We ran HSE06 on the point defect Hf$_{i}$ in diamond cubic Si (space group Fd-3m) (lowest formation energy configuration for each q) (remark: the spin is unsure) and found that its one third of the trace of the isotropic elastic dipole tensor, Tr(P)/3, in the +1 charge state with the Fermi energy at the valence-band edge (positive if the defect expands the lattice) is 8.5 eV.
When the point defect Cl$_{C}$ in 3C-SiC (space group F-43m) (lowest formation energy configuration for each q) is calculated with HSE06 (remark: not checked against measurements), the one third of the trace of the isotropic elastic dipole tensor, Tr(P)/3, in the +3 charge state with the Fermi energy at the valence-band edge (positive if the defect expands the lattice) is 15.1 eV.
When the point defect Zn$_{Ni}$ in B2 AlNi is calculated with r2SCAN (remark: not checked against measurements), the isotropic elastic dipole (positive for lattice expansion) is 5.2 eV.